Calculated properties

| crystal | system | theory | remark | average length of the bonds undergoing the stretching vibration [Å] |
|---|---|---|---|---|
| hydroxylated (-111) surface of monoclinic HfO2 with 2.3 terminal OH/nm² and 2.3 bridging OH/nm² | band of the O-H stretch of hydrogen-bonded OH bonded to two Hf (one mode per cell) at the reacting site before the step O-H* + ZnEt2 → O-ZnEt* + C2H6, 1.3 nm² cell | rev-vdW-DF2 | - | 1.012 |
| α-cristobalite SiO2(101) with 4.9 single silanols per nm² | band of the Si-O stretch of OH bonded to Si (mixed with the motion of the slab's own bonds; the 2nd highest in wavenumber of 3 such; one mode per cell) at the reacting site after the step O-H* + Si(nPr)(OMe)3 → O-Si(nPr)(OMe)2* + MeOH, 1.6 nm² cell | rev-vdW-DF2 | the product may have lower forms | 1.633 |
| bare α-Al2O3(0001) | band of the antisymmetric Al-O stretch of O bonded to three Al and Hf (mixed with the skeletal bend at Al bonded to six O; one mode per cell) at the reacting site after the step HfCl4 → HfCl3* + Cl*, 1.4 nm² cell | rev-vdW-DF2 | the product may have lower forms | 1.798 |
| clean Si(001)-2×1 | band of the Si-H stretch of SiH bonded to Ge and two Si (one mode per cell) at the reacting site after the step SiH3CH3(g) → SiH2CH3* + H* (at the two atoms of one dimer (bare Si and bare Ge)), 2.4 nm² cell | rev-vdW-DF2 | the product may have lower forms | 1.506 |